r2SCAN+rVV10 run on Yb2CdSe4 (space group Fd-3m) finished: calculated band gap in the presence of spin-orbit coupling = 0.00 eV
r2SCAN run on SrInAl (space group Ima2, no. 46) (remark: metallic, and in good metals electrons carry most of the heat) finished: Pugh's ratio B/G = 1.44, longitudinal sound velocity = 4.26 km s⁻¹, v_t = 2.55 km s⁻¹, Debye sound velocity v_D = 2.83 km s⁻¹, Θ_D = 279 K, κ_L,min = 0.57 W/m·K
r2SCAN+rVV10 run on CsReBr6 (space group C2/c, no. 15) finished: 5d-projected local density of states at the Fermi level per eV per rhenium atom = 1.62, 4p-projected local density of states at the Fermi level per eV per bromine atom = 0.35
r2SCAN+U run on Sc2CrVO6 (space group R3, no. 146) finished: Pugh's ratio B/G = 2.67, longitudinal sound velocity = 8.26 km s⁻¹, v_t = 4.13 km s⁻¹, Debye sound velocity v_D = 4.63 km s⁻¹, Θ_D = 626 K, κ_L,min = 1.9 W/m·K
r2SCAN+rVV10 shifted to the HSE06 gap run on Ag2PuBr6 (space group P2_1/c, no. 14) finished: refractive index for 589 nm light polarised parallel to the b-axis = 1.92, refractive index for 589 nm light polarised at an angle of 24° to the a-axis = 1.99, refractive index n for 589 nm light polarised at 56° to the c axis = 2.16
r2SCAN run on BaPd6In12 (space group R-3m, no. 166) finished: EFG tensor eigenvalue V_zz for Ba = -1.47 ×10²¹ V/m², η of the EFG at Ba = 0.00, Ba quadrupolar coupling constant C_Q (absolute value) = 8.41 MHz, highest zero-field quadrupole resonance frequency of the Ba nuclei = 4.20 MHz, EFG tensor eigenvalue V_zz for Pd = -0.76 ×10²¹ V/m², η of the EFG at Pd = 0.48
r2SCAN run on Sr2Rh4SnSb3 (space group P-4m2) finished: DOS(E_F) = 0.55 per eV per atom
r2SCAN run on ZrTiPd14 (space group P4/mmm, no. 123) finished: unscreened free-electron (Drude) plasma energy = 4.07 eV, minimum principal-axis bare plasma energy ħω_p,min = 3.56 eV, lowest plasmon energy = 8.42 eV, −ε_1/ε_2 at 633 nm = 0.14, total solar absorptance of an opaque surface = 36 %, fraction of daylight transmitted by a 10-nm-thick film = 16 %
r2SCAN run on Sc3IrZn (space group Cmcm) finished: Im ε_inter at ħω = 0.5 eV = 76, Im ε_inter at ħω = 0.75 eV = 56, Im ε_inter at ħω = 1 eV = 38, Im ε_inter at ħω = 1.25 eV = 30, Im ε_inter at ħω = 1.5 eV = 21, Im ε_inter at ħω = 2 eV = 12
r2SCAN+U run on YFe2O4 (space group P-1, no. 2) finished: DOS effective mass m_d* of the conduction band = 22 mₑ, effective density of states in the conduction band at 300 K = 2.6e+21 cm^-3, CB1–CB2 separation within the CBM spin channel = 0.12 eV, effective mass of a hole (m*_h) = 28 mₑ, density-of-states mass m_d* for holes = 19 mₑ, valence band effective density of states N_v at 300 K = 2.1e+21 cm^-3
r2SCAN+SOC run on Na6OCl4 (space group R-3c, no. 167) finished: r²SCAN bandgap including SOC = 2.51 eV
r2SCAN run on BaNi2Ir (space group R-3m) finished: unscreened free-electron (Drude) plasma energy = 3.30 eV, minimum principal-axis bare plasma energy ħω_p,min = 1.33 eV, lowest plasmon energy = 9.10 eV, −ε_1/ε_2 at 633 nm = 0.25, total solar absorptance of an opaque surface = 44 %, fraction of daylight transmitted by a 10-nm-thick film = 29 %
r2SCAN run on CaY2Pd (space group Cmcm) finished: formation energy from the elements = -0.4 eV/atom
r2SCAN run on RuCu2Zn5 (space group I4/mmm, no. 139) finished: volume-normalised absorption cross-section of a small spherical particle in water over 400–700 nm = 14 μm²/μm³, volume-normalised absorption cross-section of a small spherical particle in water over 700–1350 nm = 6.2 μm²/μm³
r2SCAN+rVV10 run on K2HgAuCl6 (space group C2/m) finished: atomic volume = 28 Å3/atom
r2SCAN run on SrMgAuZn2 (space group Imm2, no. 44) finished: elastic modulus c44 = 28.8 GPa, elastic modulus c55 = 28.5 GPa, elastic modulus c66 = 24.5 GPa
r2SCAN shifted to the HSE06 gap run on CaMg2TcN4 (space group Pmn21) finished: RI at 589 nm (along a) = 1.37, refractive index for 589 nm light polarised parallel to the b-axis = 1.79, n_c(589 nm) = 1.80
r2SCAN run on LaCu3Se3 (space group R-3, no. 148) finished: nearest-neighbour bond length d(Cu–Se) = 2.43 angstrom, nearest-neighbour bond length d(La–Se) = 3.00 angstrom
r2SCAN+rVV10 run on Nb2RhTe6 (space group C2/m, no. 12) finished: EFG tensor eigenvalue V_zz for Rh = -3.96 ×10²¹ V/m², η of the EFG at Rh = 0.22, EFG tensor eigenvalue V_zz for Nb = 5.93 ×10²¹ V/m², η of the EFG at Nb = 0.54, Nb quadrupolar coupling constant C_Q (absolute value) = 45.9 MHz, highest zero-field quadrupole resonance frequency of the Nb nuclei = 7.46 MHz
HSE06 run on Ba2FeInO5 (space group Imma, no. 74) finished: calculated band-gap energy = 3.1 eV
r2SCAN run on La4COS2 (space group P2/m) finished: ρλ figure of merit along the worst transport axis = 24.5 ×10⁻¹⁶ Ω m²
r2SCAN+rVV10 shifted to the HSE06 gap run on C6H12CaO12S2 (space group P-1, no. 2) finished: refractive index for 589 nm light polarised at an angle of 8° to the a-axis = 1.52, index of refraction at 18° to the b-axis for a wavelength of 589 nm = 1.69, refractive index n for 589 nm light polarised at 23° to the c axis = 1.76
r2SCAN+U+rVV10 shifted to the HSE06 gap run on K2MnBr4Cl2 (space group I4/mmm, no. 139) finished: RI (long-wavelength limit) = 2.24, ε_inf = 5.03, index of refraction n for 589 nm light = 3.06, long-wavelength Δn = 0.263, birefringence at 589 nm = 0.868, absorption threshold for vertical transitions at α = 1 μm⁻¹ = 1.42 eV
r2SCAN run on CrFeIr2 (space group Pmm2, no. 25) finished: magnetization M = 0.0 μ_B/atom
r2SCAN+rVV10 run on NpPu2Cl8 (space group C2/m, no. 12) finished: atomic volume = 25 Å3/atom
r2SCAN run on CuAg4Ga7 (space group P-3m1, no. 164) finished: formation energy from the elements = 0.1 eV/atom
r2SCAN+rVV10 run on C15H15NO3 (space group P2_1, no. 4) finished: energy above the convex hull = 204 meV per atom, energy of cohesion = 5.00 eV/atom, density ρ = 1.41 g/cc
r2SCAN run on Na3Ce2TiS6 (space group C2/m, no. 12) finished: atomic volume = 23 Å3/atom
r2SCAN run on Fe13Si2 (space group P-1, no. 2) finished: DOS(E_F) = 0.47 per eV per atom
r2SCAN+rVV10 run on Ba4PbS5 (space group I4) finished: G-modulus = 24.9 GPa, Young's modulus of elasticity = 63.0 GPa, Poisson's coefficient ν = 0.27, density ρ = 4.83 g/cc, bulk modulus (K) = 45.3 GPa, universal anisotropy = 1.3
r2SCAN+rVV10 run on KAgSrCl4 (space group P21/m) finished: energy spacing of the two uppermost valence bands = 0.00 eV
r2SCAN+U shifted to the HSE06 gap run on Ra2UF8 (space group C2/m, no. 12) finished: absorption threshold for vertical transitions at α = 1 μm⁻¹ = 4.72 eV, calculated excess of the optical onset over the energy gap = 1.11 eV, absorption threshold for vertical transitions at α = 10 μm⁻¹ = 7.12 eV, α at 589 nm (direct transitions only) = 0.00 per μm, maximum theoretical PV efficiency for a 0.5-micrometer-thick absorber (direct absorption only) = 0.0 %